Calculated properties

Within LAK + Boltzmann transport with a constant mean free path, AuTl2 (I4/mcm) (crystal structure from r2SCAN) (remark: the same calculation in r2SCAN missed its lab check) is found to have an ordinary Hall coefficient for B ∥ a and ωcτ ≪ 1 at 295 K (RH < 0 for electrons) of -3.17 ×10⁻¹⁰ m³/C, a low-field ordinary RH (295 K, H ∥ c) of -0.922 ×10⁻¹⁰ m³/C and an ordinary Hall coefficient R0 in the weak-field limit at 295 K, averaged over directions (negative for electron-like carriers) of -2.42 ×10⁻¹⁰ m³/C.
high-temperature LaIr2Si2 (crystal structure from r2SCAN) was studied in HSE06 + Boltzmann transport with a constant mean free path (remark: the same calculation in r2SCAN missed its lab check; so anisotropic that a polycrystal's value can lie far from the mean), where its ordinary Hall coefficient for B ∥ a and ωcτ ≪ 1 at 295 K (RH < 0 for electrons) equals 3.56 ×10⁻¹⁰ m³/C, its low-field ordinary RH (295 K, H ∥ c) equals 0.648 ×10⁻¹⁰ m³/C and its ordinary Hall coefficient R0 in the weak-field limit at 295 K, averaged over directions (negative for electron-like carriers) equals 2.59 ×10⁻¹⁰ m³/C.